compound & symmetry & system & method & remark & conduction-band effective mass [mₑ] \\
\hline
monoclinic ordered Hf0.5Zr0.5S1.25Se0.75 & Pm & shear strain of +3% between the [100] and [010] directions & r2SCAN+D3(BJ) & - & 0.48 \\
monoclinic Ag2CO3 & - & +2% strain applied along the [001] axis & LAK & - & 0.69 \\
trigonal Cd4HgZnS6 & P3m1 & - & PBEsol & - & 0.09 \\
Bi2S2Se & Immm & - & LDA & doubtful & 0.13 \\
K2NiF4-type Ca2SiO4 & - & at 4 gigapascals & HSE06 & - & 0.59 \\
triclinic Li2ZnBr2I2 & P1 & +1% strain applied along the [010] axis & HSE06 & - & 0.39 \\
monoclinic Sr2BiAsO2Te3 & Cm & - & r2SCAN+rVV10 & doubtful & 0.33 \\
monoclinic Cu2CdSiS3Se & Cm & - & r²SCAN & - & 0.19 \\
β-FeSi2 & - & at 2 gigapascals & PBEsol & doubtful: two programs disagree under PBEsol & 5.17 \\
monoclinic C5H4N2O2 & P2_1/m & - & r2SCAN+D3(BJ) & doubtful & 2.96 \\
C34H16 & P21/c & -2.25% biaxial strain in the (001) plane, other dimensions held & SCC-DFTB+LJ (tight binding) & - & 5.75 \\
orthorhombic-II HfO2 & - & - & r²SCAN & - & 0.90 \\